First-principles data

1. Pt/Pd(111) surface strained by +2%: RPBE with the computational hydrogen electrode overpotential of oxygen reduction 0.607 V, overpotential of hydrogen evolution 0.27 V
2. Pd/Ir(111) at −1% strain: RPBE with the computational hydrogen electrode overpotential of oxygen reduction 0.640 V